[TM] CoPt2Si6 (space group P-3m1): formation enthalpy = -0.49 eV atom⁻¹